Simulation summary

Within r2SCAN+rVV10 with HSE06 band edges, hexagonal CuAlO₂(101̄0)/TiO₂(100) (P4₂/mnm) is found to have an E_v(CuAlO₂) - E_v(TiO₂) of 1.46 eV and an E_c(CuAlO₂) - E_c(TiO₂) of 1.58 eV.

Within r2SCAN+rVV10 with HSE06 band edges, tetragonal PbTiO₃(100)/tetragonal BiOI(001) is found to have an E_v(PbTiO₃) - E_v(BiOI) of 1.55 eV and an E_c(PbTiO₃) - E_c(BiOI) of 2.39 eV.

Within r2SCAN meta-GGA, AuRh₂La₄ in I4̄2d is found to have a ρ of 8.35 g cm⁻³, a signed distance to the hull of all other phases (positive above) of 8 meV atom⁻¹, a cohesive energy of the solid of 5.04 eV per atom and a total density of states (TDOS) at E_F of 0.95 per eV per atom.

orthorhombic BaCu₄S₃(010)/tetragonal CuGaS₂(110) was studied in r2SCAN+rVV10 with HSE06 band edges, where its E_v(BaCu₄S₃) - E_v(CuGaS₂) equals 0.330 eV and its E_c(BaCu₄S₃) - E_c(CuGaS₂) equals -0.987 eV.